crystal; space group; system; theory; remark; result
Cd2AsF; R-3m; at 10 GPa; GGA-PBEsol; doubtful; "lattice constant a 4.550 angstrom; c 10.47 angstrom; average nearest-neighbor distance 2.581 angstrom"
MnLi₂F₄; No. 65; -2% biaxial strain in the (001) plane; GGA-PBEsol; -; "lattice constant a 5.622 angstrom; b-axis length 8.427 angstrom; c 3.234 angstrom; calculated density 3.139 g/cm^3; average nearest-neighbor distance 1.883 angstrom; shortest center-to-vertex distance in the Li coordination polyhedron 1.834 angstrom"